{"formula": "CdSnSi2O7", "sg": "C2", "case": "-1.5% biaxial strain in the (001) plane", "xc": "DFT-PBE", "lattice parameter a [angstrom]": 6.753, "unit-cell parameter b [angstrom]": 8.510, "lattice parameter c [angstrom]": 4.779, "ρ [g/cm3]": 4.937, "⟨d_NN⟩ [angstrom]": 1.729, "minimum distance from Sn to its nearest neighbors [angstrom]": 2.057}
{"formula": "InAlGa2S6", "sg": "Cm", "xc": "DFT-PBEsol", "lattice parameter a [angstrom]": 15.68, "unit-cell parameter b [angstrom]": 3.678, "lattice parameter c [angstrom]": 7.068, "ρ [g/cm3]": 3.943, "⟨d_NN⟩ [angstrom]": 2.317, "interaxial angle β in the conventional cell [degrees]": 101.9}
{"formula": "In2AuGaP4", "sg": "No. 25", "case": "ε_biax = -2.4% in the (100) plane", "xc": "DFT-PBEsol", "lattice parameter a [angstrom]": 4.130, "unit-cell parameter b [angstrom]": 8.006, "lattice parameter c [angstrom]": 5.379, "ρ [g/cm3]": 5.791, "⟨d_NN⟩ [angstrom]": 2.384, "minimum distance from Ga to its nearest neighbors [angstrom]": 2.321}
{"formula": "GaAl2N3", "sg": "Cm", "case": "-1.2% uniaxial strain along [100]", "xc": "DFT-PBE", "lattice parameter a [angstrom]": 11.44, "unit-cell parameter b [angstrom]": 3.166, "lattice parameter c [angstrom]": 7.496, "ρ [g/cm3]": 4.194, "⟨d_NN⟩ [angstrom]": 1.908, "minimum distance from Al to its nearest neighbors [angstrom]": 1.893}